According to r2SCAN meta-GGA, monoclinic MnCo3B4 in Pm has a cell volume per atom of 7.8 Å³/atom.

According to r2SCAN meta-GGA, Al2ZrO5 in Cmcm has a B_0 of 201 GPa.

According to GGA-PBEsol, LaCoC in P42/mmc has a volumetric mass density of 6.97 g/cm³ and a density of states at the Fermi level of 0.65 per eV per atom.

At the r²SCAN+U level, monoclinic copper orthoborate in P21/c shows a net spin moment of 0.00 Bohr magnetons per atom.

At the r2SCAN meta-GGA level, orthorhombic Mn4NiRhGaSi in Pmm2 shows a largest atomic magnetic moment of 3.64 μ_B, a saturation magnetic polarisation J_s of 0.17 T, a magnitude of the spin polarization at the Fermi level of 11 % and a magnetic energy difference ΔE = E_other − E_FM (lowest-energy other order) of -199 meV per magnetic atom.

According to r2SCAN meta-GGA, cubic VCrGe2 in Fm-3m has a largest atomic magnetic moment of 3.37 μ_B, a saturation magnetic polarisation J_s of 0.13 T, a magnitude of the spin polarization at the Fermi level of 3 % and a magnetic energy difference ΔE = E_other − E_FM (lowest-energy other order) of -253 meV per magnetic atom.

At the r2SCAN meta-GGA level, cubic BaMn4O12 in Im-3m shows a cell volume per atom of 11.9 Å³/atom.

According to r2SCAN meta-GGA, monoclinic DyZr3N2 in P21/c has a volumetric mass density of 7.43 g/cm³, an energy relative to competing phases of 59 meV per atom and a density of states at the Fermi level of 0.45 per eV per atom.